First-principles data

r2SCAN on r2SCAN+rVV10 geometries run on dried amorphous SiO₂ substrate with exposed, strained silicon sites and 1.4 × 10¹⁴ free OH groups per cm², intact adsorbed butanal, coverage 0.69 × 10¹⁴ cm⁻² (remark: one small patch, and a learned potential made the glass; the surface is metastable, as it has a lower form; at best metastable, as a reacted form is lower) finished: change in vacuum level on adsorption (after minus before) = -1.21 eV
r2SCAN on r2SCAN+rVV10 geometries run on Si(100)-(2×1), with one Cl on each dimer atom, reacted HCOOH (inserted into a surface Si-Si bond), coverage 0.85 per nm² (remark: other products may be lower) finished: change in vacuum level on adsorption (after minus before) = -0.43 eV
r2SCAN on r2SCAN+rVV10 geometries run on hydroxylated α-Al₂O₃(0001) surface with 15.3 bridging OH groups per nm², intact adsorbed CF3COOH, coverage 0.73 × 10¹⁴ cm⁻² (remark: partly dissociated, with a bond stretched by over 18%) finished: change in vacuum level on adsorption (after minus before) = 0.98 eV
r2SCAN on r2SCAN+rVV10 geometries run on amorphous HfO2 with 6.7 OH per nm², adsorbed atomic O, coverage 0.84 per nm² (remark: one small patch, and a learned potential made the glass; a bond of the surface opens) finished: change in vacuum level on adsorption (after minus before) = 0.16 eV